r²SCAN gives Mg on Si's site at the C core of the basal 90° Shockley partial in hexagonal silicon carbide (space group P6_3mc, no. 186) (4H polytype, Burgers vector 1/3⟨1-100⟩, line along ⟨11-20⟩, glide plane (0001), core structure: glide set, with the double-period reconstruction, one defect per 12.3 Å of line) (remark: this method missed its lab check in Si) a dislocation binding energy for a Fermi level 0.48 eV above the valence band maximum, positive if attractive of 1.76 eV and a dislocation binding energy for a Fermi level 2.4 eV above the valence band maximum, positive if attractive of 0.99 eV.